DFT results

Formula, Symmetry, System, Method, Remark, Result
hexagonal Co6Ge4NbSi2, P-6m2, -, PET-OMat-S (machine-learned potential), -, heat of formation -0.34 eV/atom
Li2GeS3, Cc, -, PBE, -, V/N 20.8 Å^3/atom
trigonal ordered TiS1.25Se0.75, P3m1, "P3m1 ordered phase, 15% dissimilar pairs", PET-MAD-S 1.6 (machine-learned potential), doubtful: it includes the strain energy of another functional's geometry, heat of formation -1.27 eV/atom
trigonal ordered Cd0.5Zn0.5Te, P3m1, +2% biaxial strain parallel to (0001), PBE, -, V/N 33.8 Å^3/atom
GaS, -, sheet, PBEsol, doubtful, mh* (harmonic average over directions) 3.201 m_e
BiSbTe3, -, "sheet, +1.5% biaxial strain in its plane", PBEsol, -, IP 5.20 eV
cubic Al2FeLaO6, Fm-3m, -, r2SCAN, not the ground state, net magnetic moment μ 0.50 μ_B/atom
HfZrNb2O8, Pm, -, MACE-MPA-0 (machine-learned potential), -, Hill shear modulus 56.30 GPa; aggregate Young's modulus Y (VRH) 150.1 GPa